| crystal | space group | case | method | remark | result |
|---|---|---|---|---|---|
| Ni(Me-amd)2 adsorbed on Al/Ni-terminated NiAl(110) precovered with 11.0 H per nm² | - | 1.64 nm² cell, Me-amd: N,N'-dimethylacetamidinate | rev-vdW-DF2 | - | net adsorbate charge (Bader partitioning of the electron density) -1.72 e; work-function difference between the surface with and without the adsorbate -1.40 eV; highest harmonic vibrational frequency of the adsorbate 3065 cm⁻¹ |
| bare (110) face of GaP | - | reaction Zn (adatom) + Ga (top layer) → Zn (top layer) + Ga (adatom) (incorporation of an adatom), 1.25 nm² cell | r2SCAN+rVV10 | - | change in the cell's outward dipole (with Zn in the top layer, and the Ga atom that it displaced as an adatom nearby, from the slab with Zn as an adatom) 0.04 e Å |
| tantalum mononitride (TaN) | P-6m2, No. 187 | WC-type structure, in tension along [2-1-13], other stresses relaxed | r2SCAN | past the first instability in r2SCAN | true stress at 15% tensile strain 48.0 GPa; true stress at 17.5% tensile strain 48.8 GPa; true stress at 20% tensile strain 48.1 GPa; true stress at 22.5% tensile strain 46.1 GPa |
| α-cristobalite SiO2(101) surface with 4.9 single silanol groups/nm² | - | reaction O-AlEt2* + H2 → O-AlHEt* + C2H6 (co-reactant's ligand exchange; following O-H* + AlEt3 → O-AlEt2* + C2H6; the grafted Al is bonded to one O and one OH of the surface), 1.63 nm² cell | HSE06-D3(BJ)//r2SCAN+rVV10 with a ωB97M-V cluster correction | not checked against measurements | ΔE_ads of the pre-reaction complex (negative when bound) -0.08 eV; E_rxn (non-interacting reactants to non-interacting products) -0.26 eV; relative energy of the adsorbed product state before desorption (separated reactants = 0) 0.08 eV |